Simulation summary

When Ca2Co2CuO5 (calcium cobalt copper oxide) in Amm2, orthorhombic is calculated with DFT-r2SCAN, the theoretical energy band gap is 0.00 eV.

We ran DFT-r2SCAN on PbFCl-type ErOCl (remark: doubtful: the cell isn't fully relaxed) and found that its theoretical energy band gap is 0.06 eV.

In experiments on unstrained SiO2 (quartz, P3121), the band gap is 9.0 eV (approximate). We ran DFT-HSE06 on SiO2 in P6322 (-1.6% uniaxial strain along [11-20]) and found that its theoretical energy band gap is 7.35 eV.

When Fe6In2SnSb (iron indium tin antimonide) in P-6m2, hexagonal (fixed Pd6In2SnSb cell) is calculated with DFT-PBEsol, the theoretical energy band gap is 0.00 eV.